Computed values

Within PBE0-D3(BJ)//ωB97X-D3(BJ), the formation of WHBr(CO)5 from W(CO)5 and HBr by gas-phase oxidative addition (remark: the same calculation in ωB97M-V missed its lab check on activation energies; part of the path wasn't followed, so the barrier may be higher) is found to have a 298 K enthalpy of the transition structure for elementary step 2 of 2 on the singlet PES relative to infinitely separated reactants of -57.9 kJ mol⁻¹.
Within ωB97M-V//ωB97X-D3(BJ), the gas-phase ligand-exchange reaction Co(CH2CHCH2)(CO)3 + TiCl4 → CoCl(CO)3 + Ti(CH2CHCH2)Cl3 (remark: not checked against measurements) is found to have an enthalpy of the activated complex at 298 K relative to the separated-reactant asymptote (triplet route, elementary step 2 of 2) of 22.2 kJ mol⁻¹.